Calculated properties

| Formula | Case | Method | Remark | Oxygen-17 quadrupolar coupling C_Q [MHz] | EFG tensor asymmetry |
|---|---|---|---|---|---|
| a-InGaZnO4 | O atom (bonded to 1 In and 3 Zn; 2.77 Å from the defect) at interstitial H (charge -1; as H on metal; nearest metals In at 1.9 Å, Zn at 2.1 Å, Ga at 2.1 Å, Zn at 2.3 Å and In at 3.1 Å) | r2SCAN | such values missed their lab check; a learned potential made the glass; usually not the lowest form at this charge | 3.20 | 0.56 |